DFT results

crystal	space group	case	functional	work function [eV]
BiMg<sub>5</sub>Y<sub>6</sub>(011)	Immm, #71	terminated by Y over Mg, Y, Mg, Y and Mg	r2SCAN	3.03
B<sub>4</sub>Sc(111)	P4/mbm, #127	terminated by 2 Sc over 2 B	r2SCAN	2.95
Al<sub>4</sub>AuCu(100)	P4/mmm, #123	terminated by CuAl<sub>2</sub> over AuAl<sub>2</sub>	r2SCAN	4.52
Ca<sub>2</sub>GaMnO<sub>5</sub>(100)	Ima2, #46	terminated by O over Mn	r2SCAN	5.87
Heusler GeMnPd<sub>2</sub>(110)	-	terminated by GeMnPd2 over GeMnPd2	r2SCAN	4.52
AsS<sub>4</sub>Sc<sub>5</sub>(001)	Immm, #71	terminated by a half-occupied layer of ScS over ScS, ScS and ScS	r2SCAN	2.62
Ba4Y2Cu5FeO14	Cmmm	(110) surface, ending in half a plane of Ba over O, O and YCu	r2SCAN	4.10
LaZn<sub>2</sub>(101)	Imma, #74	terminated by La over La	r2SCAN	2.46
Zr2TiAg	P4/mmm	(001) surface, ending in Ag over Zr	r2SCAN	3.65
AlBiS<sub>2</sub>(111)	C2/c, #15	terminated by 2 S over Bi	r2SCAN	4.46
Pd3CuAl4	R3	(11-20) surface, ending in Al over CuAl	r2SCAN	4.71
NiPZr<sub>4</sub>(101)	P4/mcc, #124	terminated by 2 Zr over NiP	r2SCAN	3.44